Computed values

r2SCAN's bands and phonons, by Fröhlich's formula gives Bi2SiO5 in Cmc21 a Fröhlich coupling constant α of the more strongly coupled carrier (r2SCAN phonons) of 4.4.

r2SCAN's bands and phonons, by Fröhlich's formula gives InZnAsSe in R3m a Fröhlich coupling constant α of the more strongly coupled carrier (r2SCAN phonons) of 0.4.

r2SCAN's bands and phonons, by Fröhlich's formula predicts that the lithium strontium selenide Li2SrSe2 in P-3m1 has a Fröhlich coupling constant α of the more strongly coupled carrier (r2SCAN phonons) of 2.2.

r2SCAN's bands and phonons, by Fröhlich's formula gives zinc-blende LiF in F-43m a Fröhlich coupling constant α of the more strongly coupled carrier (r2SCAN phonons) of 7.9.